crystal, system, method, quartet–doublet electronic energy gap (E_Q − E_D) [eV]
gaseous Pd(OH)(Me-amd)⁺, "doublet, cation of: (N,N'-dimethylacetamidinato)(hydroxo)palladium", B2GP-PLYP-D3(BJ)//ωB97X-D3(BJ), 0.63
gaseous CoCp(CO)(NMe3)⁺, "doublet, cation of: carbonyl(cyclopentadienyl)(trimethylamine)cobalt", ωB97M-V//ωB97X-D3(BJ), 0.46